DFT results

the gas-phase reaction SiH3Br → SiH2Br + H was studied in a collision-limit estimate on ωB97M-V//PBE0-D3(BJ) with Lindemann falloff (remark: not checked against measurements), where its decadic logarithm of the maximum rate coefficient in s⁻¹ at 300 °C in 100 Pa of N2 equals -20.6.
Within RPBE//rev-vdW-DF2, MoNF* → MoF* + N* on the Mo/N-terminated β-Mo2N(001) surface (remark: the surface itself rearranges) is found to have a transition-state energy relative to the adsorbed reactant of 0.88 eV.
Within rev-vdW-DF2, a 3-layer stack of WSi2N4 in AbBcBbA CaAbAaC AbBcBbA stacking (sites labeled bottom to top, uppercase for anions and lowercase for cations) (remark: not checked against measurements) is found to have an E_VBM − E_vac (top side) of -5.185 eV and a conduction band edge E_c relative to the vacuum level on the upper side of -3.276 eV.
The reaction HF(g) → HF(surface, split or whole) on hydroxylated monoclinic HfO2(-111) with 2.3 × 10¹⁴ terminal and 2.3 × 10¹⁴ bridging OH cm⁻², after adsorbing 6.1 × 10¹⁴ HF cm⁻² (lateral cell area of 1.31 nm²) was studied in r²SCAN+rVV10 (remark: not checked against measurements; a rebuilt layer, which a real surface needn't reach), where its ΔE_r averaged over coverage from 0 to this value equals -1.67 eV and its mean ΔE_rxn from 4.6 nm⁻² up to this coverage equals -1.15 eV.
Within DFT-r2SCAN, interstitial Ag in amorphous W4N (seeded in the largest open-volume sites and relaxed, site-averaged) (remark: a learned potential made the glass) is found to have a Bader charge of Ag at the saddle point of the lowest-barrier hop of -0.58 e, a Bader atomic volume of Ag at the saddle point of the lowest-barrier jump of 16.2 Å³, a magnetic moment of Ag at the easiest hop's saddle of 0.0 μB and an Ag nearest-neighbor distance in the transition state of the easiest hop of 2.36 Å.
Within r²SCAN + one-dimensional multiphonon theory with HSE06 coupling, the hydrogen interstitial (H_i) in hexagonal gallium(III) nitride (M_tot = 1 μ_B at q = 0, M_tot = 0 μ_B at q = -1) (remark: one charge is never the lowest (negative U); from an extrapolated curve; other routes probably dominate; such values missed their lab check badly, and real capture can be far faster) is found to have a hole trapping cross-section at 300 K, direct multiphonon mechanism, trap charge -1 before capture of 9.3e-19 cm².
Within r²SCAN + SOC + Boltzmann transport, A15 Mo3Si [Pm-3n] (remark: the same calculation in r2SCAN missed its lab check) is found to have an electron-phonon resistivity ρ_e-ph at T = 295 K of 13.2 μΩ-cm, an electron-phonon resistivity ρ_e-ph at T = 373 K of 17.3 μΩ-cm and an electron-phonon resistivity ρ_e-ph at T = 673 K of 32.6 μΩ-cm.
Within LAK on r²SCAN geometries, aluminum-doped R3m InGaZnO4 with a dopant concentration of 3.1×10²¹ cm⁻³ (25% of the zinc sites) (host crystal with unmixed Ga and Zn layers at its undoped r2SCAN lattice constants, regularly spaced neutral dopants, without spin-orbit effects) (remark: the same calculation in HSE06 missed its lab check) is found to have a calculated Δ(E_C − E_V) of the pristine host with the same density n of jellium-compensated electrons of 0.034 eV, an absorption-edge blueshift for the pristine host with as many added electrons and a uniform compensating background of 2.003 eV, an optical effective mass for the same electron doping modelled by a uniform neutralising background instead of dopants of 0.644 mₑ and an unscreened plasma frequency of the undoped host with the same number of electrons in a jellium background of 2.56 eV.
Within transition-state theory on optB88-vdW//r²SCAN+rVV10, the reaction MoCl5 → MoCl4* + Cl* at a full inhibitor layer of 1,3-diisopropylimidazol-2-ylidene (bound by IiPr → C9H15N2* + ½ H2; 1.3 per nm²), less one molecule per cell, on bare (110) face of tungsten (supercell area 1.48 nm², p_gas = 10 Pa) (remark: not checked against measurements; from a constrained structure, not a true saddle; with estimated vibrations) is found to have a log10 of the net turnover frequency in s⁻¹ at 250 °C, neglecting competing reactions of 4.1, a log10 of the net turnover frequency in s⁻¹ at 400 °C, neglecting competing reactions of 4.1 and a log10 of the net turnover frequency in s⁻¹ at 550 °C, neglecting competing reactions of 4.0.
the gas-phase reaction SiH3(OSiH3) → SiH2 + SiH3(OH) was studied in transition-state theory on ωB97M(2)//PBE0-D3(BJ) (remark: not checked against measurements), where its log10 k∞ (s⁻¹) at 200 °C equals -24.2, its log10 k∞ (s⁻¹) at 300 °C equals -17.5 and its log10 k∞ (s⁻¹) at 400 °C equals -12.8.
The ligand transfer F* + SiCl4 → Cl* + SiFCl3, which hands Cl to a top Ga atom (originally bonded to 3 F and 2 O) on fluorinated (010)-oriented beta-phase Ga2O3, fluorine areal density 11.6×10¹⁴ cm⁻² (lateral cell area of 1.37 nm²) was studied in rev-vdW-DF2//r²SCAN+rVV10 (remark: r2SCAN+rVV10 missed its lab check on barriers; includes a rearrangement after desorption; the surface is metastable, as it has a lower form), where its highest overall barrier between any state and a later state, with the desorption step counted equals 0.38 eV.
the reaction Ru(acac)3* → Ru(CH3C(O)CHC(CH2)O)(acac)2* + H* on Ru(0001) precovered with 0.6 acac per nm² (1.59 nm² cell, acac: acetylacetonate) was studied in RPBE//rev-vdW-DF2, where its E_TS(covered) − E_TS(clean), both relative to the gas phase equals 0.25 eV.
The reaction O-Mg(C5H5)* + H2O → O-Mg(OH)* + CpH (co-reactant's ligand exchange; following O-H* + MgCp2 → O-Mg(C5H5)* + CpH; the grafted Mg is bonded to one O and one OH of the surface) on α-cristobalite SiO2(101) with 4.9 single silanols per nm² (1.63 nm² cell) was studied in r²SCAN+rVV10, where its product-state bond length of the newly formed Mg–O bond equals 1.84 Å.
Within ωB97X-D3(BJ), gaseous InMe2(CF3) (name: dimethyl(trifluoromethyl)indium) is found to have a distance from the In centre to the nearest ligand C atom of 2.132 Å, a center-to-ligand d_max(In–C) of 2.226 Å, a smallest angle between two In–C bonds at the same In atom of 114 degrees and a widest C–In–C angle of 133 degrees.
N on O's site in a stack of amorphous HfO2 between TaN(001) electrodes (2.1 Å from the electrode's outer plane at interface 1, at a site bonded to 3 Hf + 1 Ta, 8.0×10¹³ per cm²) was studied in DFT-PBEsol (remark: one site in one model; only its sign was checked against measurements), where its shift of the metal/oxide barrier for electrons (positive toward higher effective work function) equals 0.10 eV.
PH3 adsorbate on Si(111) with a complete Si–Cl termination layer (associative (non-dissociative) adsorption at 0.87 nm⁻²) was studied in rev-vdW-DF2//r²SCAN+rVV10 (remark: not checked against measurements), where its ΔE_ads (negative means binding) equals -0.13 eV.